Relaxed structures from a DFT study of Hf on Si's site near the interface of Hf0.5Zr0.5O2/SiO2 on Si(001)

They can include metastable forms and reference structures, such as a clean host or a free molecule. Learned potentials proposed many of the starting structures, and made any amorphous part.

A periodic cell (H4Hf18O130Si121Zr16, charge -1, net moment 1 μB), relaxed in HSE06:
289
Lattice="10.8885 0 0 0 10.8885 0 1.0861 -0.355 38.0228" pbc="T T T"
O 2.862 2.701 0.14
O 8.331 8.087 0.202
Si 4.032 3.831 0.318
Si 9.466 9.246 0.294
Si 1.606 1.706 0.441
Si 2.013 7.037 0.403
Si 4.112 9.366 0.444
Si 7.215 6.953 0.528
Si 7.512 1.78 0.605
Si 9.179 3.548 0.641
Si 2.836 0.031 1.632
Si 0.25 8.129 1.563
Si 8.487 -0.005 1.733
Si 5.675 2.763 1.676
Si 3.03 5.442 1.737
Si 8.316 5.364 1.821
Si 5.642 8.173 1.761
Si 0.111 2.738 1.867
Si 4.275 1.359 2.993
Si 9.794 6.774 3.012
Si 1.536 9.514 3.011
Si 1.563 4.137 3.083
Si 4.35 6.781 3.141
Si 7.041 9.55 3.064
Si 9.792 1.269 3.206
Si 6.927 4.087 3.175
Si 5.635 0.008 4.385
Si 2.932 2.721 4.377
Si 8.354 2.685 4.428
Si 0.22 5.47 4.444
Si 8.414 8.145 4.371
Si 2.919 8.171 4.378
Si 5.648 5.45 4.541
Si 0.267 10.815 4.498
Si 6.989 1.345 5.773
Si 1.615 1.354 5.786
Si 4.254 4.061 5.799
Si 9.734 4.068 5.764
Si 1.579 6.829 5.772
Si 7.066 6.818 5.801
Si 4.289 9.521 5.755
Si 9.745 9.475 5.792
Si 2.96 -0.004 7.138
Si 8.372 -0.02 7.087
Si 0.217 2.71 7.108
Si 5.641 2.708 7.112
Si 8.399 5.428 7.14
Si 2.916 5.457 7.112
Si 0.217 8.137 7.141
Si 5.668 8.173 7.114
Si 9.719 1.346 8.45
Si 4.322 1.357 8.496
Si 1.565 4.101 8.459
Si 7.001 4.062 8.465
Si 4.301 6.794 8.465
Si 9.755 6.784 8.506
Si 1.577 9.511 8.472
Si 7.038 9.528 8.47
Si 5.712 0.008 9.823
Si 11.059 -0.039 9.784
Si 8.348 2.694 9.809
Si 2.955 2.764 9.782
Si 5.652 5.423 9.816
Si 11.103 5.42 9.845
Si 2.962 8.169 9.813
Si 8.38 8.159 9.823
Si 1.558 1.37 11.022
Si 4.371 9.524 11.146
Si 7.04 1.343 11.247
Si 4.321 4.07 11.214
Si 9.682 4.066 11.153
Si 1.593 6.807 11.162
Si 7.009 6.792 11.158
Si 9.707 9.521 11.217
Si 2.989 0.094 12.325
Si 11.039 2.622 12.38
Si 2.963 5.476 12.521
Si 8.349 5.45 12.523
Si 5.708 8.161 12.543
Si 11.117 8.163 12.512
Si 5.68 2.706 12.606
Si 8.346 -0.051 12.65
Si 1.502 4.025 13.629
Si 1.694 9.606 13.644
Si 4.273 1.306 13.892
Si 9.8 1.29 13.918
Si 9.744 6.814 13.877
Si 4.293 6.864 13.918
Si 7.029 4.091 13.968
Si 7.001 9.468 14.08
Si 2.61 2.539 15
Si 10.917 5.157 15.011
Si 3.295 8.678 15.049
Si 0.624 0.162 15.114
Si 8.716 2.939 15.165
Si 5.886 5.757 15.223
Si 5.07 10.348 15.153
Si 8.251 7.863 15.388
O 1.594 1.394 15.597
O 9.83 4.061 15.638
O 7.094 6.758 15.654
H 0.8 5.776 16.11
O 3.005 3.486 16.276
O 8.13 2.214 16.521
O 2.46 8.384 16.464
O 11.303 10.166 16.49
H 5.336 -0.149 16.57
O 5.191 5.477 16.672
O 8.857 8.115 16.916
Si 1.346 9.147 17.368
Si 2.596 3.569 17.833
O 6.448 3.601 17.922
Si 7.824 2.75 18.012
O 1.045 4.074 18.033
O 9.897 5.901 17.98
Si 5.33 4.756 18.091
Si 9.736 7.503 18.138
O 11.221 8.118 18.09
O 2.789 2.105 18.449
O 9.208 3.467 18.504
O 3.795 4.432 18.533
O 2.139 9.921 18.534
Si 10.462 4.516 18.61
O 7.41 1.58 19.032
O 5.959 5.64 19.302
Hf 2.212 0.677 19.554
O 9.045 7.819 19.61
O 11.316 1.295 19.985
O 6.54 10.206 20.061
O 10.7 4.756 20.19
Si 7.416 0.671 20.353
O 8.987 0.322 20.606
Si 6.358 5.29 20.83
O 3.215 0.605 21.196
Si 10.272 1.096 21.164
O 7.811 4.679 21.165
Si 9.231 8.076 21.204
Hf 5.982 8.892 21.384
O 5.255 4.264 21.472
O 6.317 6.763 21.529
O 10.408 9.031 21.582
O 6.95 1.346 21.736
O 3.235 5.851 21.742
Zr 9.744 4.559 21.834
O 9.969 2.495 22.002
O 4.132 8.339 21.996
O 7.877 8.634 22.02
O 9.363 6.679 22.086
O 1.552 7.794 22.231
O 2.868 3.229 22.316
Si 3.89 4.466 22.28
O 10.937 0.349 22.448
Si 3.009 7.273 22.457
O 5.452 10.318 22.718
Hf 3.202 1.146 23.066
O 11.292 4.864 23.209
Zr 0.668 9.313 23.199
Zr 7.6 6.699 23.331
O 2.556 10.033 23.474
Hf 6.552 0.945 23.66
O 1.533 1.91 23.817
O 4.939 2.084 23.769
O 3.839 4.733 23.923
O 6.471 5.115 23.866
Hf 10.407 1.635 24.045
O 8.856 4.929 23.976
O 8.368 2.043 24.098
O 3.332 7.287 24.131
O 5.888 7.683 24.104
Zr 4.446 9.252 24.212
Hf 1.862 3.905 24.261
O 11.442 7.884 24.736
O 10.606 -0.181 24.843
Zr 10.413 6.066 24.812
O 8.703 7.47 24.849
O 6.229 10.21 25.013
Zr 7.502 3.695 25.063
Hf 5.048 6.016 25.052
O 3.732 0.453 25.21
O 10.987 3.172 25.361
O 1.383 5.551 25.536
O 6.579 1.73 25.708
O 5.614 4.13 25.949
O 2.724 3.067 25.972
Zr 4.605 2.305 26.081
Hf 2.133 7.387 26.061
O 3.702 8.816 26.12
O 6.694 6.311 26.412
O 3.751 6.098 26.591
O 8.625 9.752 26.63
O 9.782 6.04 26.693
Zr 6.806 -0.249 26.874
Hf 8.293 7.598 26.869
Hf 10.513 10.49 26.871
O 1.467 0.827 26.962
O 7.995 3.78 26.976
O 1.241 9.159 26.96
Zr 3.013 10.496 27.005
O 9.946 1.523 27.136
Hf 0.932 2.763 27.23
O 4.78 0.727 27.501
O 6.518 8.788 27.686
Zr 6.478 4.893 27.923
O 1.869 6.933 28.127
O 5.005 3.328 28.203
O 9.925 7.93 28.178
O 7.348 1.096 28.315
O 10.4 3.959 28.3
O 2.288 3.785 28.411
Hf 8.873 2.543 28.482
Zr 3.261 5.557 28.561
O 7.989 6.158 28.62
Hf 9.923 5.886 28.869
O 5.176 6.314 28.939
O 2.753 9.716 28.983
O 10.596 10.368 28.965
Zr 11.668 8.549 29.091
Zr 5.664 1.768 29.337
O 0.922 1.895 29.462
O 7.268 3.467 29.501
Hf 5.768 8.268 29.496
O 5.438 10.434 29.806
O 3.747 1.485 29.985
O 11.079 6.939 30.223
Hf 2.376 2.957 30.307
O 9.266 1.92 30.368
O 2.958 5.071 30.462
O 7.359 8.155 30.504
Hf 3.611 10.346 30.622
Zr 10.881 0.519 30.69
O 9.532 4.69 30.846
O 4.39 8.434 30.974
O 11.754 9.374 31
O 5.823 2.538 31.352
Zr 7.907 3.271 31.51
O 1.972 0.856 31.701
O 1.051 3.709 31.719
Si 10.574 4.508 32.057
Si 7.712 8.409 32.058
O 3.477 3.357 32.193
O 7.079 4.967 32.191
O 9.174 7.856 32.307
Hf 11.162 7.867 32.262
O 9.874 0.145 32.391
O 2.396 7.21 32.361
O 7.479 9.965 32.39
Si 4.821 2.602 32.637
Zr 2.507 5.182 32.574
O 7.786 1.715 32.707
O 11.228 5.815 32.726
O 3.228 9.84 32.779
O 6.508 7.618 32.902
Si 8.397 0.264 33.027
O 4.276 1.11 32.996
Si 2.762 0.476 33.093
O 4.745 5.964 33.066
Hf 4.062 7.95 33.066
O 9.781 3.591 33.167
Si 6.388 5.962 33.227
O 5.428 3.321 33.962
O 11.184 8.722 34.041
O 1.936 0.771 34.408
O 2.449 5.229 34.517
O 8.232 0.076 34.639
O 7.199 5.842 34.627
Si 9.995 3.43 34.834
O 3.416 7.636 34.912
O 11.519 2.869 35.167
O 8.797 2.497 35.332
O 9.269 7.454 35.346
O 3.484 2.533 35.422
O 9.64 4.901 35.381
Si 5.108 2.798 35.496
Si 10.755 8.142 35.479
O 6.201 1.578 35.621
Si 1.962 1.937 35.552
Si 8.498 6.053 35.597
Si 2.452 6.476 35.555
Si 7.81 1.247 35.673
O 11.831 6.987 35.819
O 5.435 3.802 36.729
O 10.811 9.218 36.713
O 1.881 1.242 37.004
O 2.878 5.904 37.005
O 7.88 5.983 37.087
O 8.165 0.796 37.163
H 10.722 3.601 37.319
H 5.843 9.579 37.251
O 4.116 7.881 37.98

A periodic cell (H8Hf35O260Si243Zr32), relaxed in HSE06:
578
Lattice="10.8885 10.8885 0 -10.8885 10.8885 0 1.0861 -0.355 38.0228" pbc="T T T"
O -2.557 8.11 0.22
O -8.028 13.613 0.159
O 2.863 13.611 0.163
O -2.559 18.999 0.22
Si -1.418 9.266 0.275
Si -6.853 14.738 0.296
Si 4.037 14.738 0.301
Si -1.418 20.154 0.274
Si 1.602 1.725 0.422
Si 2.013 7.053 0.385
Si -6.773 9.388 0.431
Si 4.114 9.388 0.434
Si 1.603 12.613 0.428
Si 2.015 17.941 0.381
Si -3.674 6.971 0.508
Si -3.675 17.858 0.508
Si -1.704 3.572 0.623
Si -3.377 12.683 0.586
Si 7.513 12.685 0.587
Si -1.703 14.459 0.625
Si 0.252 8.148 1.554
Si -8.052 10.941 1.623
Si 2.837 10.941 1.628
Si 0.252 19.035 1.55
Si 3.031 5.459 1.725
Si -2.401 10.903 1.722
Si 8.488 10.903 1.721
Si -5.212 13.669 1.666
Si 5.679 13.669 1.669
Si 3.031 16.348 1.725
Si -2.569 5.383 1.81
Si -5.245 8.191 1.75
Si 5.642 8.191 1.752
Si -2.569 16.271 1.809
Si 0.108 2.759 1.857
Si 0.109 13.648 1.86
Si -1.093 6.793 3
Si -9.352 9.533 2.997
Si 1.536 9.533 3.003
Si 7.04 9.57 3.05
Si -6.612 12.265 2.98
Si 4.278 12.266 2.984
Si -1.092 17.681 2.998
Si 1.564 4.155 3.069
Si -6.539 6.799 3.127
Si 4.348 6.799 3.129
Si -3.849 9.569 3.05
Si 1.565 15.045 3.071
Si -1.098 1.291 3.193
Si -3.957 4.107 3.163
Si -1.098 12.178 3.195
Si -3.958 14.994 3.161
Si -2.533 2.706 4.436
Si 0.219 5.485 4.441
Si -7.969 8.189 4.38
Si -2.477 8.162 4.37
Si 2.918 8.188 4.386
Si -5.254 10.913 4.382
Si 5.637 10.914 4.385
Si -7.956 13.626 4.375
Si -2.535 13.594 4.435
Si 2.934 13.627 4.378
Si 0.22 16.376 4.441
Si -2.475 19.052 4.368
Si -5.24 5.467 4.537
Si -10.623 10.834 4.492
Si 0.263 10.834 4.496
Si -5.24 16.354 4.536
Si -1.151 4.089 5.77
Si 4.255 4.079 5.797
Si -3.826 6.834 5.801
Si 1.573 6.842 5.777
Si -6.599 9.54 5.755
Si -1.147 9.495 5.792
Si 4.292 9.541 5.757
Si -3.903 12.249 5.775
Si -9.277 12.258 5.783
Si 1.612 12.259 5.784
Si 6.988 12.251 5.777
Si -1.151 14.978 5.767
Si 4.257 14.97 5.8
Si -3.824 17.722 5.797
Si 1.577 17.734 5.773
Si -1.143 20.384 5.789
Si 0.218 2.725 7.125
Si 2.915 5.469 7.129
Si -5.224 8.19 7.132
Si 5.67 8.189 7.128
Si -2.522 10.883 7.107
Si 8.373 10.886 7.104
Si -5.25 13.613 7.13
Si 0.217 13.615 7.125
Si 5.643 13.617 7.134
Si 2.916 16.363 7.129
Si -2.492 5.447 7.159
Si 0.211 8.154 7.159
Si -7.932 10.902 7.152
Si 2.958 10.905 7.153
Si -2.491 16.335 7.155
Si 0.216 19.046 7.156
Si -1.168 1.362 8.469
Si -3.885 4.082 8.492
Si 1.565 4.111 8.48
Si -6.589 6.81 8.486
Si -1.142 6.804 8.53
Si 4.302 6.808 8.478
Si -9.314 9.53 8.491
Si -3.86 9.546 8.493
Si 1.576 9.526 8.486
Si 7.04 9.544 8.486
Si -1.169 12.249 8.464
Si -6.57 12.26 8.514
Si 4.32 12.266 8.514
Si -3.888 14.967 8.48
Si 1.565 15.006 8.477
Si -1.133 17.691 8.521
Si 2.953 2.772 9.823
Si 5.652 5.439 9.844
Si -7.934 8.183 9.848
Si 2.961 8.181 9.843
Si 0.172 10.864 9.812
Si 5.708 10.911 9.85
Si 11.06 10.869 9.823
Si -2.543 13.595 9.837
Si 8.353 13.597 9.848
Si 2.957 13.677 9.82
Si -5.237 5.444 9.856
Si 0.214 5.438 9.874
Si -2.523 8.175 9.868
Si 8.383 8.175 9.857
Si -5.188 10.912 9.864
Si 0.214 16.326 9.876
Si 1.564 12.27 11.046
Si 1.558 1.38 11.072
Si -1.199 4.087 11.189
Si 4.321 4.087 11.245
Si -3.9 6.817 11.214
Si 1.594 6.819 11.196
Si 7.01 6.807 11.185
Si -6.534 9.538 11.188
Si -1.183 9.537 11.247
Si 4.373 9.533 11.174
Si -1.207 14.967 11.178
Si 1.586 17.711 11.203
Si 9.71 9.537 11.255
Si -3.852 12.247 11.279
Si 7.031 12.244 11.275
Si 4.318 14.991 11.261
Si 0.167 2.654 12.434
Si -7.921 10.976 12.397
Si 2.991 10.992 12.36
Si 0.16 13.525 12.407
Si 0.226 8.175 12.548
Si -2.543 5.468 12.566
Si 2.966 5.49 12.567
Si -5.212 8.185 12.62
Si 5.714 8.169 12.588
Si -5.208 13.615 12.648
Si 5.677 13.61 12.647
Si -2.545 16.349 12.559
Si 2.962 16.405 12.588
Si 0.223 19.061 12.569
Si 8.331 10.846 12.688
Si -2.543 10.855 12.689
Si 1.525 4.048 13.703
Si -9.222 9.606 13.737
Si 1.695 9.613 13.671
Si 1.508 14.927 13.656
Si -1.142 6.826 13.915
Si -6.612 12.209 13.923
Si -1.075 12.19 13.939
Si 4.276 12.202 13.925
Si 9.774 12.21 13.929
Si -1.16 17.707 13.918
Si -6.647 6.928 14.033
Si 4.304 6.868 13.963
Si -3.86 14.999 14.011
Si 7.012 15.006 14.004
Si -3.886 9.493 14.128
Si 7.002 9.47 14.132
Si 2.611 13.438 15.033
Si 0.043 16.064 15.039
Si 2.618 2.527 15.062
Si 0.032 5.175 15.067
Si 3.292 8.679 15.079
Si 0.559 0.19 15.152
Si -2.187 2.961 15.195
Si -7.611 8.785 15.215
Si -5.79 10.408 15.22
Si 5.069 10.36 15.198
Si 0.629 11.054 15.15
Si -2.152 13.845 15.183
Si -5.024 5.78 15.269
Si 5.875 5.75 15.306
Si -2.638 7.871 15.43
Si 8.243 7.85 15.46
O 1.562 1.399 15.587
O 1.592 12.293 15.621
O -1.062 4.073 15.657
O -3.802 6.77 15.673
O -1.044 14.971 15.653
O 7.07 6.763 15.758
H 0.833 16.692 16.12
H 0.8 5.79 16.169
O 3.015 14.394 16.29
O 3.025 3.34 16.408
O 2.44 8.354 16.466
O 0.416 10.156 16.509
O -2.73 13.105 16.52
O 8.128 13.101 16.532
H -5.504 10.832 16.62
H 5.334 10.756 16.611
O 0.319 21.154 16.557
O 5.141 5.395 16.715
O 5.187 16.369 16.713
O 2.499 19.569 16.688
O -2.028 8.103 16.946
O -1.985 19.014 16.948
Si 1.341 9.123 17.388
Si 1.292 20.279 17.534
O -4.434 14.432 17.944
Si 2.607 14.448 17.855
O 6.448 14.476 17.927
Si 2.561 3.415 17.954
O -0.982 5.874 17.98
Si -3.029 13.631 18.02
Si 7.82 13.62 18.035
O 1.062 14.96 18.045
O -0.866 16.854 18
O 1.036 4.011 18.074
Si 5.305 4.661 18.137
O 0.33 8.097 18.105
Si 5.336 15.629 18.125
Si -1.152 7.473 18.168
Si -1.106 18.442 18.199
O 0.336 19.172 18.22
O 2.798 12.967 18.423
O -1.683 3.444 18.526
O 2.16 9.892 18.531
O -1.673 14.417 18.476
O 2.632 1.941 18.584
O 3.804 4.243 18.622
Si -0.43 4.494 18.642
O 3.803 15.299 18.564
Si -0.396 15.433 18.635
O -8.924 10.296 18.694
O -3.379 12.413 18.996
O 7.395 12.433 19.021
O -4.92 5.624 19.324
O 5.927 5.588 19.313
Hf 2.218 11.545 19.54
Si -8.845 11.68 19.535
O -1.85 7.786 19.625
O -1.867 18.685 19.639
O 0.538 1.274 19.92
O 6.617 10.14 20.04
O -4.312 10.152 20.021
O 0.428 12.15 19.961
O -0.191 4.77 20.208
O -0.175 15.636 20.214
Si -3.436 11.501 20.315
Si 7.49 11.495 20.323
O 9.087 11.199 20.485
O -1.877 11.146 20.623
Si -4.517 5.247 20.849
Si -4.52 16.134 20.835
O -7.973 11.525 20.88
Si -0.525 1.064 21.092
O -3.072 4.606 21.143
O -3.068 15.509 21.131
Si -1.665 8.046 21.223
O 3.241 11.457 21.159
Si -0.596 11.943 21.159
Si -1.679 18.924 21.238
Hf -4.904 8.843 21.348
Hf 5.997 8.852 21.372
O -4.539 6.719 21.545
O 6.343 6.718 21.533
O -5.612 15.102 21.481
O 5.268 15.108 21.48
O -0.475 8.985 21.594
O -0.506 19.883 21.604
O 3.264 5.821 21.738
O 7.056 12.144 21.725
O -3.938 12.213 21.666
O 3.241 16.686 21.742
Zr -1.16 4.52 21.844
Zr -1.155 15.404 21.849
O -0.861 2.455 21.926
O -6.751 8.28 21.934
O 4.149 8.301 21.995
O -3.017 8.619 22.027
O -0.904 13.344 21.985
O -1.548 6.643 22.09
O 7.869 8.603 22.057
O -1.545 17.523 22.099
O 2.851 3.204 22.208
Si 3.891 4.42 22.25
O 1.563 7.744 22.236
O 1.55 18.623 22.211
O 2.875 14.073 22.302
Si 3.898 15.308 22.282
O 0.122 0.32 22.382
O 0.09 11.205 22.434
Si 3.016 18.12 22.435
Si 3.025 7.237 22.461
O -5.466 10.297 22.64
O 5.481 10.276 22.704
Hf -7.765 11.982 22.788
Hf 3.192 11.984 23.034
O 0.4 4.836 23.192
Zr 0.683 9.274 23.2
O 0.4 15.723 23.203
Zr 0.687 20.158 23.165
O -8.309 10.025 23.315
Zr -3.291 6.692 23.362
O 2.572 9.988 23.437
Zr -3.297 17.548 23.366
Hf -4.328 11.798 23.577
Hf 6.6 11.787 23.637
O -6.033 12.851 23.631
O 4.954 12.915 23.722
O 1.585 1.868 23.761
O 1.545 12.767 23.809
O 3.844 4.632 23.907
O -4.409 5.084 23.881
O 3.851 15.568 23.928
O -4.422 15.937 23.883
Hf -0.453 1.596 23.988
O -2.025 4.921 23.979
Hf -0.472 12.484 24.04
O -2.033 15.797 23.981
O 3.352 7.232 24.129
O 5.889 7.633 24.122
O -5.004 7.671 24.098
O -2.505 12.896 24.064
O 8.41 12.918 24.063
O 3.342 18.158 24.107
Hf 1.847 3.872 24.229
Zr 4.463 9.212 24.206
Zr -6.459 9.255 24.189
Hf 1.852 14.768 24.251
O 0.576 7.868 24.747
O 0.575 18.759 24.728
Zr -0.459 6.062 24.798
O -2.162 7.487 24.843
O -0.268 10.67 24.833
O 10.627 10.684 24.804
Zr -0.465 16.944 24.801
O -2.171 18.355 24.844
O -4.658 10.21 24.956
O 6.232 10.199 25.012
Hf 5.053 16.882 25.049
Hf 5.042 5.95 25.06
Zr -3.388 14.543 25.089
Zr 7.522 14.561 25.079
O -7.188 11.238 25.152
O 3.726 11.303 25.153
O 0.111 3.109 25.315
O 0.102 14.026 25.349
O 1.389 5.518 25.512
O 1.389 16.415 25.521
O -4.337 12.62 25.582
O 6.613 12.609 25.654
Zr -6.365 13.113 25.787
Zr 4.588 13.159 25.898
O 2.697 3.051 25.956
O 2.725 13.932 25.965
O -5.311 14.944 26
O 5.615 14.979 25.983
Hf 2.153 7.353 26.086
O -7.183 8.803 26.104
O 3.709 8.811 26.111
Hf 2.148 18.249 26.074
O -4.18 6.317 26.396
O 6.705 6.292 26.397
O 3.762 6.078 26.589
O -2.271 9.783 26.607
O 8.635 9.772 26.608
O 3.764 16.97 26.577
O -1.1 6.032 26.672
O -1.102 16.912 26.679
Zr -4.071 10.663 26.828
O 1.466 0.814 26.939
Hf -2.582 7.614 26.853
Hf 8.304 7.602 26.858
Hf -0.359 10.463 26.869
Hf 10.535 10.482 26.852
Zr 6.838 10.659 26.866
O 1.464 11.698 26.94
O 1.264 20.041 26.948
O -2.888 3.789 26.983
O 1.275 9.153 26.956
Zr -7.868 10.499 26.995
Zr 3.023 10.503 26.992
O -2.904 14.66 26.987
O -0.946 1.507 27.137
O -0.948 12.383 27.13
Hf 0.928 2.752 27.22
Hf 0.929 13.636 27.229
O -6.182 11.808 27.418
O 4.734 11.761 27.446
O -4.369 8.826 27.639
O 6.542 8.811 27.66
Zr -4.385 4.947 27.951
Zr -4.391 15.836 27.968
O 1.898 6.903 28.126
O -0.919 7.952 28.116
O 1.903 17.798 28.123
O -0.93 18.82 28.132
O -3.616 12.056 28.245
O -0.491 3.957 28.279
O 7.298 12.046 28.29
O -0.499 14.832 28.286
O 2.251 3.785 28.402
O 4.933 14.498 28.435
O 2.252 14.678 28.404
Hf -2.014 13.418 28.471
Hf 8.881 13.433 28.477
O -5.976 14.57 28.529
Zr 3.353 5.496 28.574
O -2.863 6.203 28.615
Zr 3.34 16.395 28.558
O -2.869 17.08 28.624
Hf -0.931 5.895 28.832
Hf -0.937 16.772 28.842
O -5.684 6.399 28.926
O 5.205 6.418 28.935
O 10.611 10.356 28.942
O -8.128 9.726 28.973
O 2.775 9.735 28.968
O -0.272 10.356 28.957
Zr 0.826 8.539 29.071
Zr 0.81 19.426 29.068
Zr -5.282 12.798 29.276
Zr 5.626 12.779 29.3
O 0.913 1.89 29.45
Hf -5.11 8.339 29.47
Hf 5.783 8.341 29.486
O 0.92 12.777 29.453
O -3.592 14.372 29.494
O 7.295 14.385 29.497
O -5.48 10.471 29.707
O 5.42 10.476 29.739
O -7.147 12.406 29.977
O 3.747 12.407 29.984
O 0.18 6.96 30.208
O 0.187 17.835 30.21
Hf 2.358 2.977 30.29
Hf 2.365 13.864 30.293
O -1.633 12.781 30.355
O 9.259 12.794 30.361
O 2.899 5.11 30.459
O -3.509 8.223 30.472
O 7.384 8.212 30.485
O 2.933 15.986 30.453
Hf -7.267 10.377 30.602
Hf 3.621 10.377 30.61
Zr 0.001 11.398 30.677
Zr 10.883 11.396 30.67
O -1.337 4.683 30.836
O -1.342 15.568 30.841
O -6.462 8.488 30.982
O 4.42 8.488 30.99
O 0.903 9.379 30.985
O 0.877 20.265 30.981
O -5.041 13.41 31.339
O 5.845 13.427 31.346
Zr -2.968 14.154 31.498
Zr 7.925 14.162 31.502
O 1.97 0.866 31.687
O 1.06 3.703 31.742
O 1.976 11.759 31.695
O 1.061 14.6 31.73
Si -3.167 8.436 32.032
Si 7.721 8.43 32.045
Si -0.302 4.517 32.052
Si -0.303 15.406 32.055
O 3.506 3.391 32.154
O -3.797 4.97 32.185
Hf 0.281 7.88 32.237
O 3.498 14.275 32.169
O -3.805 15.85 32.184
Hf 0.277 18.766 32.237
O -1.707 7.882 32.291
O 2.408 18.117 32.344
O -1.709 18.76 32.304
O 2.407 7.228 32.355
O -3.412 9.985 32.397
O 7.477 9.979 32.406
O -1.001 11.027 32.387
O 9.883 11.029 32.382
Zr 2.519 5.198 32.562
Si -6.057 13.502 32.609
Si 4.83 13.508 32.619
Zr 2.519 16.089 32.555
O 0.35 5.831 32.71
O -3.075 12.622 32.73
O 7.807 12.621 32.725
O 0.349 16.718 32.715
O -7.661 9.857 32.777
O 3.232 9.859 32.787
O -4.365 7.629 32.867
O 6.52 7.623 32.876
Hf -6.817 7.973 33.044
Si -2.475 11.162 33.024
Si 8.411 11.163 33.023
O -6.621 12.022 32.986
O 4.275 12.024 32.995
O 4.751 5.978 33.058
Hf 4.071 7.972 33.051
Si -8.13 11.378 33.078
Si 2.765 11.381 33.086
O 4.755 16.871 33.054
O -1.102 3.611 33.171
Si -4.49 5.979 33.203
Si 6.395 5.971 33.205
O -1.095 14.495 33.174
O -5.457 14.217 33.945
O 0.308 8.73 34.029
O 5.433 14.225 33.952
O 0.309 19.617 34.029
O 1.934 0.793 34.397
O 1.939 11.683 34.404
O 2.447 5.243 34.516
O 2.453 16.133 34.508
O -3.684 5.867 34.613
O -2.634 10.973 34.642
O 8.257 10.978 34.643
O -3.683 16.746 34.613
Si -0.888 3.451 34.828
Si -0.886 14.336 34.831
O 3.428 7.653 34.912
O 3.428 18.544 34.905
O 0.634 2.892 35.176
O 0.637 13.78 35.182
O -1.612 7.474 35.349
O 8.808 13.408 35.35
O -1.611 18.358 35.349
O 3.491 2.545 35.428
O -1.243 4.92 35.386
O -2.076 13.401 35.351
O 3.493 13.436 35.435
O -1.243 15.804 35.39
Si 1.965 1.956 35.536
Si 2.46 6.495 35.539
Si -0.123 8.156 35.462
Si 1.968 12.846 35.542
Si -5.773 13.696 35.471
Si 5.116 13.699 35.477
Si 2.463 17.384 35.533
Si -0.122 19.041 35.461
Si -2.387 6.073 35.578
O -4.678 12.482 35.614
O 6.21 12.483 35.617
Si -2.387 16.957 35.578
Si -3.069 12.15 35.658
Si 7.82 12.153 35.658
O 0.954 7.011 35.832
O 0.956 17.897 35.829
O -0.076 9.236 36.704
O -5.45 14.698 36.717
O 5.441 14.7 36.723
O -0.076 20.121 36.703
O 1.883 1.26 36.995
O 2.885 5.92 36.997
O 1.885 12.148 37.001
O 2.891 16.808 36.991
O -3.008 6.006 37.074
O -3.01 16.894 37.075
H -5.042 9.604 37.242
H 5.844 9.605 37.245
O -2.731 11.695 37.159
O 8.159 11.698 37.159
H -0.144 3.641 37.314
H -0.142 14.528 37.316
O -6.773 7.904 37.985
O 4.113 7.904 37.988
